gas-phase dissociative ionization e⁻ + MoCpCl(CO) → MoCp(CO)⁺ + Cl + 2 e⁻ by r2SCAN-D4//ωB97X-D3(BJ) (remark: not checked against measurements) => 0 K thermochemical threshold energy 11.09 eV
monoclinic hafnia, mercury incorporated on the hafnium sublattice (Hg<sub>Hf</sub>), spin-polarized, total moment 1 μB at charge state -1 and 0 μB at charge state -2 by HSE06 hybrid DFT (remark: the host also self-traps holes; such energies were too low in their lab check) => vertical luminescence energy for valence-band hole capture, initial defect charge -2 0.63 eV, Franck-Condon photoionization energy for hole release from charge -1 2.40 eV
H-terminated Ge(110) except at the reaction site, reaction SiH3Cl(g) → SiH3* + Cl* (dissociative adsorption) at two bonded surface atoms (bare Ge and bare Ge), 1.36 nm² surface cell by HSE06-D3(BJ)//r2SCAN+rVV10 with a CCSD(T) cluster correction (remark: not checked against measurements) => adsorption energy before reaction (negative if bound) -0.42 eV, overall reaction energy, from the separated reactants to the product -1.69 eV
3C-silicon carbide (space group F-43m), niobium incorporated on the carbon sublattice (Nb<sub>C</sub>), charge state +3, Nb relaxed off-center, resembling an interstitial–vacancy pair by DFT (PBEsol) => Nb–C distance for the 3 nearest C atoms among the neighbors of Nb and of its initial site 2.12 Å, Nb–C stretching force constant for the 3 nearest C atoms among the neighbors of Nb and of its initial site 10.9 eV/Å², Nb–Si distance for the 3 nearest Si atoms among the neighbors of Nb and of its initial site 2.33 Å, Nb–Si stretching force constant for the 3 nearest Si atoms among the neighbors of Nb and of its initial site 17.0 eV/Å², Nb–Si distance (4th nearest Si among the neighbors of Nb and of its original site) 3.12 Å, longitudinal spring constant between niobium and its 4th nearest silicon atom among the neighbors of its relaxed and initial positions 0.0 eV/Å²
Al(acac)3 on a hydroxylated α-Al<sub>2</sub>O<sub>3</sub>(0001) slab with 15.3 nm⁻² bridging OH, undissociated, 0.73 molecules/nm² by r2SCAN+rVV10 => Bader charge on the adsorbate (net, positive for electron loss) 0.02 e, adsorbate-induced shift of the vacuum level -0.46 eV
O on S's site beside O on S's site in the same plane in free-standing monolayer 2H-MoS2 by rev-vdW-DF2 (remark: not checked against measurements) => binding energy E<sub>b</sub> (neutral defects, positive if bound) -0.02 eV
first transition state in the aqueous cleavage of the W-O bond of WO2(OH)-OWO2OH (a cluster model of WO3) by HO2⁻ (keeping its O-O bond), 3 further explicit waters, etchant at 1 mol/L, a path on which the metal first binds the new group; at this point: W-O forms by B3LYP-D4/C-PCM (remark: the vibrations don't confirm a saddle) => r(W–O_leaving) 1.880 Å, magnitude of the imaginary frequency ν‡ 29 cm-1, forming W–O bond distance 3.381 Å, angle between the incoming and leaving groups at the reaction center 72 degrees
silicon, hydrogen-selenium pair (H<sub>i</sub>–Se<sub>Si</sub>), spin-polarized, total moment 0 μB at charge state +1 and 1 μB at charge state 0 by HISS (remark: depends on the cell's size; such values missed their lab check) => Franck–Condon relaxation energy in charge state +1 after a vertical transition from charge state 0 0.03 eV, Huang–Rhys factor in charge state +1, starting from the geometry of charge state 0 1.2, energy of the effective phonon mode at charge +1, 1D configuration coordinate for the +1/0 transition 26 meV, Franck–Condon relaxation energy in charge state 0 after a vertical transition from charge state +1 0.03 eV, Huang–Rhys factor in charge state 0, starting from the geometry of charge state +1 1.1, energy of the effective phonon mode at charge 0, 1D configuration coordinate for the +1/0 transition 24 meV
amorphous InGaZnO<sub>4</sub> with a low mass density of 5.24 g cm⁻³, O atom (bonded to 1 In and 2 Zn; 3.67 Å from the defect) at interstitial H (charge +1; as a hydroxyl; nearest metals Zn at 2.4 Å, Zn at 2.5 Å, In at 2.7 Å, Ga at 3.5 Å and In at 3.6 Å) by HSE06 on r2SCAN geometries (remark: such values missed their lab check; a learned potential made the glass) => ¹⁷O quadrupolar coupling constant C_Q 4.62 MHz
SiCl<sub>2</sub>I<sub>2</sub>/t-MoSi<sub>2</sub>(112) (Si-terminated) by detailed balance with unit sticking on rev-vdW-DF2 (remark: this method missed its lab check on binding energies; an adsorbate has partly split) => log₁₀ of the desorption rate coefficient in s⁻¹ at 200 °C 6.7, log₁₀ of the desorption rate coefficient in s⁻¹ at 300 °C 8.3, log₁₀ of the desorption rate coefficient in s⁻¹ at 400 °C 9.4
low quartz (silica), sulfur-boron pair (S<sub>O</sub>–B<sub>Si</sub>), charge 0, C1 symmetry, local vibrational mode: the highest of 4, mainly a stretch of O-B by r2SCAN meta-GGA (remark: its lab check passed, but had no case like this) => harmonic wavenumber ν̃ 1327 cm-1, harmonic LVM frequency for ¹⁰B instead of ¹¹B at the defect B site 1358 cm-1, harmonic wavenumber after ¹⁶O → ¹⁸O isotopic substitution of one oxygen atom 1.37 Å from the defect's boron 1305 cm-1
gas-phase dissociation LaH(vinyl)2⁻ → LaH(vinyl)⁻ + C2H3 by ωB97M-V//ωB97X-D3(BJ) (remark: not checked against measurements) => reaction energy for dissociation at 0 K 3.26 eV
dissociative attachment process e + GaOI → O⁻ + GaI in the gas phase by PBE0-D3(BJ)//ωB97X-D3(BJ) (remark: not checked against measurements) => 0 K thermochemical threshold energy 1.71 eV
Ru(0001) (clean surface), C atom (in C8H8O2Ru; bonded to O and Ru, and to 3 Ru of the surface; one of 2 alike) of reacted tricarbonyl(1,3-cyclohexadiene)ruthenium (split into C8H8O2Ru (on Ru) and CO (on Ru)), adsorbate coverage of 0.99 per nm² by r2SCAN ΔSCF on r2SCAN+rVV10 geometries (remark: its lab check passed, but had no case like this; other products may be lower) => BE(C 1s) relative to the Fermi edge with single-line experimental calibration 285.24 eV
BHCl<sub>2</sub> on Rh(111) by detailed balance with unit sticking on rev-vdW-DF2 (remark: this method missed its lab check on binding energies) => log₁₀ of the desorption rate coefficient in s⁻¹ at 200 °C -1.8, log₁₀ of the desorption rate coefficient in s⁻¹ at 300 °C 1.4, log₁₀ of the desorption rate coefficient in s⁻¹ at 400 °C 3.6
single O_Al defect 4.0 Å beneath the Al-terminated Al<sub>3</sub>Ta(110) surface, O does not stay on-site when relaxed by rev-vdW-DF2 => O z-coordinate relative to the top atoms of the clean slab (positive towards vacuum) -2.82 Å, deviation of the oxygen atom from the regular lattice position 1.63 Å, minimum O–Al interatomic distance 1.96 Å, minimum O–Ta interatomic distance 2.01 Å, net charge on oxygen (Bader partitioning) -1.42 e, maximal displacement magnitude among host atoms 0.36 Å